DFT results

At the r2SCAN level, MgCuZn$_3$ in R-3m, rhombohedral shows a volume of 14.8 Å³/atom.